* 4H-SiC, O–Si complex (O<sub>C</sub>–Si<sub>C</sub>), global-minimum configuration found for each charge state: DD-r2SCAN (remark: its two charges lie on unlike sites or axes; not checked against measurements) (+2/0) thermodynamic transition level above the valence band edge 1.71 eV, dε(+2/0)/dP, referenced to the VBM 7 meV/GPa, rate of change with pressure of E<sub>C</sub> − E<sub>T</sub> for the (+2/0) level -4 meV/GPa